tantalum monocarbide [Fm$\bar{3}$m, cubic], interstitial Si diffusion by PBEsol on r2SCAN geometries (remark: not checked against measurements) => migration barrier (in all three dimensions) 3.01 eV, solution energy at the highest saddle (against bulk Si) 10.28 eV
β-gallium(III) oxide [C2/m, monoclinic], vacancy-mediated S diffusion on the O sublattice, path: the lowest for long-range travel along one line, charge +2 by DFT (PBEsol) (remark: not checked against measurements) => migration barrier 1.88 eV, migration volume (positive if pressure raises the barrier) -6.0 Å³, slope of the migration barrier with tensile biaxial strain in the (001) plane 178 meV/%, slope of the migration barrier with tensile strain under uniaxial stress along [100] 167 meV/%